1. BaMnGe (space group P4/nmm), -1% biaxial strain in the (100) plane: DFT (PBEsol) (remark: doubtful: this method may have relaxed the cell to another structure than the given one) lowest optical phonon at the zone centre (negative if imaginary) 60.80 cm⁻¹